[HSE12] ScSeCl, neutral scandium vacancy in a sheet, 36-atom simulation cell (remark: doubtful): calculated largest eigenvalue gap in the neighborhood of the Fermi level = 1.280 eV
[mTASK] Pb4Sn2Se3Te3 (P1): calculated largest eigenvalue gap in the neighborhood of the Fermi level = 0.864 eV, calculated HOMO-LUMO energy gap ΔEHL = 0.864 eV
[PBEsol] BaAgAuSnSe4 (C2), neutral Sn vacancy, 32-atom cell (remark: doubtful): net spin magnetic moment per cell = 0.228 μB, highest spin moment of any atom = 0.036 μB
[r2SCAN+D3(BJ)] rhombohedral HfZrVS6 (R3, #146), neutral zirconium vacancy, 36-atom simulation cell, with respect to the elemental phases: E_f = 7.32 eV
[r2SCAN] Zr5RuFe4 (P4/mmm), (110) surface, 4.5 Å film: total magnetic moment per atom = 0.50 μ_B/atom
[PBEsol] Gd2Hf2O7 (Fd-3m): highest spin moment of any atom = 6.855 μB
[PET-MAD-S 1.6 (machine-learned potential)] tetragonal SrPdAuSi2 (I-4m2, #119): incompressibility = 90 GPa
[r2SCAN] orthorhombic Sr2LaNbN4 (Pmn21, #31): calculated largest eigenvalue gap in the neighborhood of the Fermi level = 2.089 eV, calculated HOMO-LUMO energy gap ΔEHL = 2.089 eV
[r2SCAN] trigonal La6RhSn2 (P31m, #157), neutral interstitial hydrogen, 27-atom simulation cell: DOS within ~0.4 eV of EF = 0.969 states/eV per atom
[r2SCAN] monoclinic Ga5AlN6 (Pm, #6), neutral gallium vacancy (site 1 of 5), 24-atom simulation cell: net spin magnetic moment per cell = 3 μB, highest spin moment of any atom = 0.638 μB
[r2SCAN+D3(BJ)] TiCl2I (Cmcm) (remark: doubtful: the cell's symmetry or starting geometry may have kept it from a lower structure): total magnetic moment per atom = 0.04 μ_B/atom
[r2SCAN+D3(BJ)] triclinic PdSe6Br2 (P-1, #2), tellurium-on-bromine substitution, 1/6 substitution: energy of substitution = 1.17 eV
[PBEsol] tetragonal Cd5OS4 (I-4m2, #119): elastic stiffness coefficient c13 = 61.26 GPa, elastic stiffness coefficient c33 = 70.77 GPa, elastic stiffness coefficient c44 = 23.01 GPa, isotropic Poisson ratio (VRH) = 0.387, polycrystalline longitudinal sound velocity = 4.159 km s⁻¹, transverse acoustic velocity vT in polycrystalline form = 1.785 km s⁻¹
[LDA] cubic Y2C (Fd-3m, #227), (001) surface plane, 12.8 Å thick layer: DOS within ~0.2 eV of EF = 0.963 states/eV per atom
[r2SCAN] trigonal Li2BaSrBi2 (P-3m1, #164), (11-20) surface plane, 4.9 Å thick layer: surface energy γ = 0.55 J m-2
[PBEsol] Be12Pd (I4/mmm), Cd substituting for Pd, 1 in 4: DOS within ~0.4 eV of EF = 0.202 states/eV per atom
[PBEsol] cubic Ti6Rh7Al16 (Fm-3m, #225), neutral aluminum on the rhodium site (site 1 of 2), 29-atom simulation cell, with respect to the elemental phases: E_f = 2.94 eV
[r2SCAN+SOC] FrCdP (P4/nmm): conduction-band effective mass = 0.11 m_0
[HISS] tetragonal TiRhPtZn (I-4m2, #119), (100) surface plane, 8.0 Å thick layer: DOS within ~0.2 eV of EF = 0.522 states/eV per atom
[PBEsol] Fe5CoNi4, thin film exposing the (110) face, thickness ≈ 8 Å, indexed as {310} in the underlying tetragonal cell: work function Φ = 4.32 eV
[SevenNet-l3i5 (machine-learned potential)] SnGe6 (P-1), Al substituting for Sn, 1 in 4: energy of substitution = -0.07 eV
[N12] Sn2NiF6, Pt substituting for Ni in a sheet, 1 in 4: highest spin moment of any atom = 1.623 μB
[PBEsol] orthorhombic In2AlP3 (C222, #21), neutral phosphorus self-interstitial, 24-atom simulation cell: calculated HOMO-LUMO energy gap ΔEHL = 0.000 eV
[HSE06] monoclinic Mg4Pt2Ga3 (C2/m, #12), (110) surface plane, 8.1 Å thick layer: DOS within ~0.2 eV of EF = 0.379 states/eV per atom